Simulation summary

Task: estimate the r2SCAN result for orthorhombic perovskite OsNaO$_3$.
Answer: average atomic basin volume of sodium from Bader analysis 7.5 Å3, average atomic basin volume of osmium from Bader analysis 10.6 Å3 and average atomic basin volume of oxygen from Bader analysis 12.0 Å3

Task: estimate the r2SCAN result for Sr4Pt4Si [P42/n].
Answer: L* value 75, color coordinate a* -4, b* (CIELAB color) 7 and chroma in the CIE L*a*b* colour space 8

Task: estimate the r2SCAN result for Ga$_2$Sc$_6$ON [Fm$\bar{3}$m, cubic].
Answer: reflectance at a wavelength of 450 nm 53 %, reflectance at a wavelength of 550 nm 47 %, reflectance at a wavelength of 633 nm 58 % and reflectance at a wavelength of 650 nm 59 %

Q: What does r2SCAN give for AuCa$_2$GeSi$_2$ [Fmmm, orthorhombic]?
A: The reflectance at a wavelength of 450 nm is 47 %, the reflectance at a wavelength of 550 nm is 44 %, the reflectance at a wavelength of 633 nm is 42 % and the reflectance at a wavelength of 650 nm is 42 %.